Simulation summary

Crystal, Space group, Functional, Result
rhombohedral Ti₃WRe, No. 160, r²SCAN, D_calc 10.72 g/cm^3; cohesive energy E_c 6.13 eV per atom; electronic DOS g(E_F) 0.93 per eV per atom
cubic Mg₃GaN, No. 221, r²SCAN, D_calc 3.37 g/cm^3; energy above the lowest-energy combination of other phases 91 meV per atom; cohesive energy E_c 3.00 eV per atom; electronic DOS g(E_F) 0.27 per eV per atom
orthorhombic IrBe₂Si, No. 59, r²SCAN, D_calc 8.89 g/cm^3; energy above the lowest-energy combination of other phases 170 meV per atom; cohesive energy E_c 5.20 eV per atom; electronic DOS g(E_F) 0.24 per eV per atom
HfTi2Sb, P42/mmc, r²SCAN, D_calc 8.54 g/cm^3; energy above the lowest-energy combination of other phases 101 meV per atom; cohesive energy E_c 4.92 eV per atom; electronic DOS g(E_F) 0.84 per eV per atom